a Sr2ScBiO6(11-20) slab (space group R-3, no. 148) (11.6 Å slab) was studied in HSEsol (remark: doubtful: it includes the strain energy of another functional's geometry), where its E_surf equals 1.22 J m⁻².
Ga7CoN8 (space group P4/mmm, no. 123) (dopants far apart) was studied in r²SCAN (remark: doubtful: the run may have ended in a false, metastable or unconverged electronic or spin state), where its theoretical HOMO-LUMO energy gap ΔEHL equals 0.000 eV.
Ni7Cu2 (space group P-62m, no. 189) was studied in PBEsol, where its average volume per atom equals 10.7 Å^3/atom.
The (010) surface of Al2AsSb (space group Pmc21) (7.2 Å film) was studied in HLE16, where its electron affinity equals 4.68 eV.
Within r²SCAN, a neutral Al-on-Ca antisite in Ca2Ag3Ga4Al (space group P-4m2) (30-atom cell) is found to have a DOS within ~0.4 eV of EF of 0.383 states/eV per atom.
A neutral O vacancy (site 2 of 3) in BaLaTi2O6 (space group P4/mmm) (30-atom cell) was studied in r²SCAN, where its average outward displacement of the defect's nearest neighbors equals -0.029 Å and its largest displacement of a host atom equals 0.126 Å.
Within r²SCAN, SrS2O (space group Aea2) is found to have a formation energy from the elements of -1.23 eV atom⁻¹.
Within HSE06, ordered CdS0.5Te0.5 (space group I-42d, no. 122) is found to have a GH of 16.46 GPa, a modulus of elasticity (Hill average) of 44.35 GPa, an elastic stiffness coefficient c11 of 61.36 GPa, an elastic stiffness coefficient c12 of 41.73 GPa, an elastic stiffness coefficient c13 of 42.16 GPa and an elastic stiffness coefficient c33 of 61.05 GPa.
Within r²SCAN+SOC, an YHf4Ru5(101) slab (space group P4/mmm, no. 123) (12.7 Å slab) is found to have an E_vac − EF of 3.58 eV.
CdSn4Se5 (space group I4/m) was studied in HSE06, where its theoretical bandgap energy equals 0.35 eV.
Within r²SCAN, a Fe3Ni8(110) slab (space group C2/m, no. 12) (9.5 Å slab) is found to have an E_surf of 2.77 J m⁻².
In6SSe8 (space group Cm, no. 8) was studied in rVV10, where its DOS within ~0.4 eV of EF equals 0.129 states/eV per atom.